Q: What does r2SCAN+rVV10 give for Si₂H₆ adsorbate on a dried a-SiO₂ slab with strained, exposed Si and 1.4 free OH groups/nm² (molecular adsorption, coverage 0.69 nm⁻²) (remark: one small patch, and a learned potential made the glass; the surface is metastable, as it has a lower form; at best metastable, as a reacted form is lower in r2SCAN+rVV10; some Bader basins are ill defined)?
A: The q_ads (Bader, net) is 0.03 e.

Q: What does r2SCAN+rVV10 give for AlMe2Cl adsorbed on a free monolayer of WSe2 (molecular adsorption, coverage 0.66 nm⁻²)?
A: The q_ads (Bader, net) is -0.02 e and the change in vacuum level on adsorption is 0.31 eV.

Task: estimate the r2SCAN+rVV10 result for HexSH adsorbed on Ru(0001), with a full layer of H in fcc hollows (coverage 0.99 per nm², intact).
Answer: q_ads (Bader, net) -0.01 e and change in work function on adsorption (ΔΦ) -0.42 eV

Q: What does r2SCAN+rVV10 give for HF adsorbed on H-terminated Si(100)-(2×1) with one H per dimer atom (molecular adsorption, coverage 0.85 nm⁻²)?
A: The q_ads (Bader, net) is -0.05 e and the change in vacuum level on adsorption is 0.05 eV.